Computed values

Within DFT (r2SCAN), Ra2SrUO6 (No. 14) is found to have a minimum uranium–oxygen bond distance d_min of 2.09 Å, a minimum strontium–oxygen bond distance d_min of 2.47 Å and a minimum radium–oxygen bond distance d_min of 2.78 Å.
Sc2AlB2 (Cmmm) was studied in DFT (r2SCAN), where its minimum B–B interatomic distance equals 1.79 Å, its minimum scandium–boron bond distance d_min equals 2.48 Å and its minimum aluminum–boron bond distance d_min equals 2.52 Å.
LaY2P3 (No. 71) was studied in DFT (r2SCAN), where its minimum yttrium–phosphorus bond distance d_min equals 2.84 Å and its minimum lanthanum–phosphorus bond distance d_min equals 2.92 Å.
Within DFT (r2SCAN), Ru3Rh (No. 194) is found to have a minimum Ru–Ru interatomic distance of 2.64 Å and a minimum ruthenium–rhodium bond distance d_min of 2.65 Å.
Within DFT (r2SCAN), Fe6AlSi (P4/mmm) is found to have a minimum Fe–Fe interatomic distance of 2.46 Å, a minimum iron–silicon bond distance d_min of 2.46 Å and a minimum iron–aluminum bond distance d_min of 2.51 Å.
Within r2SCAN+U, Cr4Si4O13 (P-1) is found to have a minimum silicon–oxygen bond distance d_min of 1.59 Å and a minimum chromium–oxygen bond distance d_min of 1.96 Å.
Within DFT (r2SCAN), Y6As3P2S (C2/m) is found to have a minimum yttrium–phosphorus bond distance d_min of 2.82 Å, a minimum yttrium–arsenic bond distance d_min of 2.86 Å and a minimum yttrium–sulfur bond distance d_min of 2.88 Å.
LaNi4Sb12 (No. 204) was studied in DFT (r2SCAN), where its minimum nickel–antimony bond distance d_min equals 2.59 Å and its minimum lanthanum–antimony bond distance d_min equals 3.46 Å.
LiFe2Br8 (No. 2) was studied in r2SCAN+U+rVV10, where its minimum iron–bromine bond distance d_min equals 2.33 Å and its minimum lithium–bromine bond distance d_min equals 2.69 Å.
Within r2SCAN+rVV10, TlBiOSe (No. 129) is found to have a minimum bismuth–oxygen bond distance d_min of 2.31 Å and a minimum thallium–selenium bond distance d_min of 3.20 Å.
Within DFT (r2SCAN), Ta8VC4S8 (No. 166) is found to have a minimum tantalum–carbon bond distance d_min of 2.20 Å, a minimum tantalum–sulfur bond distance d_min of 2.47 Å and a minimum vanadium–sulfur bond distance d_min of 2.47 Å.
La6AsP3Se2 (No. 12) was studied in r2SCAN+rVV10, where its minimum lanthanum–phosphorus bond distance d_min equals 2.96 Å, its minimum lanthanum–arsenic bond distance d_min equals 3.06 Å and its minimum lanthanum–selenium bond distance d_min equals 3.09 Å.
Li2PbPaCl8 (P-1) was studied in r2SCAN+rVV10, where its minimum lithium–chlorine bond distance d_min equals 2.32 Å, its minimum protactinium–chlorine bond distance d_min equals 2.62 Å and its minimum lead–chlorine bond distance d_min equals 2.83 Å.
Within r2SCAN+rVV10, Ce3BiTe2 (No. 164) is found to have a minimum cerium–tellurium bond distance d_min of 3.23 Å and a minimum cerium–bismuth bond distance d_min of 3.24 Å.
Within DFT (r2SCAN), Y4Pd12In (Im-3m) is found to have a minimum palladium–indium bond distance d_min of 2.55 Å, a minimum Pd–Pd interatomic distance of 2.72 Å and a minimum yttrium–palladium bond distance d_min of 3.00 Å.
Mo3Cr3C (No. 227) was studied in DFT (r2SCAN), where its minimum molybdenum–carbon bond distance d_min equals 2.13 Å and its minimum Cr–Cr interatomic distance equals 2.42 Å.